crystal  space group  case  theory  remark  result
O4 Sn2 Ti1  P4<sub>2</sub>/mbc, #135  tungsten dopant on a titanium site, 1 of 4 replaced  MS0  -  largest spin moment on one atom 0.026 μB
Au1 Pt1  Pmmn, #59  -  HSE12s  -  density of states within about 0.4 eV of the Fermi level 0.644 states/eV per atom
Ga8 S3 Se1 Te4  Pm, #6  -  MS-PBEl  -  theoretical widest gap near the Fermi level 0.859 eV; theoretical gap between filled and empty levels 0.859 eV
As1 Sc2 Te1  R-3m, #166  chlorine dopant on a tellurium site, 1 of 7 replaced  DFT (LDA)  -  density of states within about 0.4 eV of the Fermi level 0.500 states/eV per atom
Mo1 Nb1 W4  P3m1, #156  (11-20) surface, t<sub>film</sub> = 9.0 Å  DFT-r2SCAN  doubtful  density of states within about 0.2 eV of the Fermi level 0.609 states/eV per atom
In3 S1 Se2  P3m1, #156  neutral selenium vacancy (site 1 of 4), 48 atoms/cell  r2SCAN+D3(BJ)  -  theoretical widest gap near the Fermi level 0.598 eV; theoretical gap between filled and empty levels 0.598 eV
Mo1 N3 Nb1 Zr1  P-3m1, #164  neutral molybdenum on the niobium site, 48 atoms/cell  DFT-PBEsol  -  density of states within about 0.4 eV of the Fermi level 0.402 states/eV per atom
Br2 K2 O1 Rb2  I4/mmm, #139  -  DFT (LDA)  -  bulk modulus 22 GPa
B2 F8 V1  C2/m, #12  neutral boron vacancy, 33 atoms/cell  r2SCAN+D3(BJ)  -  mean outward shift of the defect site's first shell of neighbours 0.657 Å; largest shift of a host atom 1.130 Å
Au2 Cu1 Zn4  R-3m, #166  -  DFT-PBEsol  -  formation energy -0.15 eV per atom
Al3 In1 Sb1 Te3  Immm, #71  -  PET-MAD-S 1.6 (machine-learned potential)  -  shear modulus (Hill average) 37.71 GPa; Young's modulus (Hill average) 93.34 GPa; highest zone-centre vibration of the computed cell 234.8 cm⁻¹; energy of mixing from In4SbTe3 and Al4SbTe3 in the I4/mmm structure 22.55 meV/atom; Poisson's ratio (Hill average) 0.237; longitudinal speed of sound in a polycrystal 4.378 km/s
Ba9 In4 N1  P-1, #2  neutral barium on the indium site, 28 atoms/cell  DFT-r2SCAN  -  mean outward shift of the defect site's first shell of neighbours 0.285 Å; largest shift of a host atom 1.479 Å
Ir1 Li1 Sb1 Sc1  F-43m, #216  -  vdW-DF3-opt2  -  hole mass (harmonic mean over directions) 0.317 m_e
Mg1 Pt8  I4/mmm, #139  (110) surface, t<sub>film</sub> = 5.9 Å  HISS  -  theoretical band gap 0.00 eV
Ag2 As2 Rb4 S7 Se1  P1, #1  intermediate pair  r2SCAN50  doubtful: it includes the strain energy of another functional's geometry  interaction energy of the pair (negative for attraction) -0.002 eV
S8 Ta2 V1 W1  P3m1, #156  antimony dopant on a sulfur site (site 6 of 8), 1 of 24 replaced  HSE06+D3(BJ)  doubtful: the cells may be in different spin or electronic states, so their differences needn't come from the stated change  density of states within about 0.4 eV of the Fermi level 0.332 states/eV per atom; spin polarisation near the Fermi level -10.85 %; net spin moment of the cell 6.072 μB